Calculated properties

| Formula | System | Method | Remark | Result |
|---|---|---|---|---|
| clean alpha-Al2O3 (1-102) | ordered monolayer of the carboxylic acid C5H10O2 (R-COOH → RCOO* + H*, R = butyl, H* on a surface anion), 4.11 × 10¹⁴ molecules/cm², 1 per cell | rev-vdW-DF2 | - | n(gauche) for the tail bonds 0 per cell; mean molecule–substrate bond count 2 per molecule; mean molecule–substrate oxygen–aluminum bond distance 1.92 angstrom |
| unmodified molybdenum (110) | ordered monolayer of the alcohol C8H18O (R-OH → RO* + ½ H2, R = octyl), 4.77 × 10¹⁴ molecules/cm², 1 per cell | rev-vdW-DF2 | - | n(gauche) for the tail bonds 0 per cell; mean molecule–substrate bond count 3 per molecule; mean molecule–substrate oxygen–molybdenum bond distance 2.21 angstrom |
| unmodified rhodium (111) | ordered monolayer of the thiol C11H25NS (R-SH → RS* + ½ H2, R = 11-aminoundecyl), 4.02 × 10¹⁴ molecules/cm², 1 per cell | rev-vdW-DF2 | - | n(gauche) for the tail bonds 0 per cell; mean molecule–substrate bond count 3 per molecule; mean molecule–substrate sulfur–rhodium bond distance 2.49 angstrom |
| unmodified platinum (111) | ordered monolayer of the sulfonic acid C8H18O3S (R-SO3H → RSO3* + ½ H2, R = octyl), 3.75 × 10¹⁴ molecules/cm², 1 per cell | rev-vdW-DF2 | - | n(gauche) for the tail bonds 0 per cell; mean molecule–substrate bond count 2 per molecule; mean molecule–substrate oxygen–platinum bond distance 2.15 angstrom |
| unmodified nickel (111) | ordered monolayer of the phosphonic acid C8H19O3P (R-PO(OH)2 → RPO3H* + ½ H2, R = octyl), 4.81 × 10¹⁴ molecules/cm², 1 per cell | rev-vdW-DF2 | - | n(gauche) for the tail bonds 0 per cell; mean molecule–substrate bond count 2 per molecule; mean molecule–substrate oxygen–nickel bond distance 1.98 angstrom |
| clean MgO(100) surface | ordered monolayer of the alcohol C4H10O (R-OH → RO* + H*, R = butyl, H* on a surface anion), 3.79 × 10¹⁴ molecules/cm², 1 per cell | rev-vdW-DF2 | protons moved, so the layer isn't quite the equation's product | n(gauche) for the tail bonds 0 per cell; mean molecule–substrate bond count 1 per molecule; O(molecule)–Mg(surface) bond length 2.20 angstrom |
| unmodified gold (111) | ordered monolayer of the carboxylic acid C7H5F9O2 (R-COOH → RCOO* + ½ H2, R = 1H,1H,2H,2H-perfluorohexyl), 2.75 × 10¹⁴ molecules/cm², 1 per cell | rev-vdW-DF2 | without the herringbone reconstruction | n(gauche) for the tail bonds 0 per cell; mean molecule–substrate bond count 2 per molecule; mean molecule–substrate oxygen–gold bond distance 2.24 angstrom |
| bare tetragonal SrTiO3(001), TiO2-ended | ordered monolayer of the sulfonic acid C18H38O3S (R-SO3H → RSO3* + H*, R = octadecyl, H* on a surface anion), 3.3 molecules per nm², 1 per cell | rev-vdW-DF2 | - | n(gauche) for the tail bonds 0 per cell; mean molecule–substrate bond count 2 per molecule; mean molecule–substrate oxygen–titanium bond distance 2.09 angstrom |
| clean NiAl(110) surface | ordered monolayer of the carboxylic acid C7H5F9O2 (R-COOH → RCOO* + ½ H2, R = 1H,1H,2H,2H-perfluorohexyl), 2.47 × 10¹⁴ molecules/cm², 2 per cell | rev-vdW-DF2 | - | n(gauche) for the tail bonds 0 per cell; mean molecule–substrate bond count 2 per molecule; mean molecule–substrate oxygen–aluminum bond distance 1.90 angstrom |
| bare RuO2(110) | ordered monolayer of the carboxylic acid C9H18O2 (R-COOH → RCOO* + H*, R = octyl, H* on a surface anion), 3.4 molecules per nm², 2 per cell | rev-vdW-DF2 | r2SCAN+rVV10's magnetism here may be an artefact; without spin, though the layer may be magnetic | n(gauche) for the tail bonds 0 per cell; mean molecule–substrate bond count 1.5 per molecule; mean molecule–substrate oxygen–ruthenium bond distance 2.08 angstrom |
| unmodified iridium (111) | ordered monolayer of the phosphonic acid C18H39O3P (R-PO(OH)2 → RPO3* + H2, R = octadecyl), 5.24 × 10¹⁴ molecules/cm², 1 per cell | rev-vdW-DF2 | - | n(gauche) for the tail bonds 0 per cell; mean molecule–substrate bond count 3 per molecule; mean molecule–substrate oxygen–iridium bond distance 2.06 angstrom |
| bare w-ZnO(10-10) | ordered monolayer of the sulfonic acid C4H10O3S (R-SO3H → RSO3* + H*, R = butyl, H* on a surface anion), 3.98 × 10¹⁴ molecules/cm², 2 per cell | rev-vdW-DF2 | - | n(gauche) for the tail bonds 0 per cell; mean molecule–substrate bond count 2 per molecule; mean molecule–substrate oxygen–zinc bond distance 2.09 angstrom |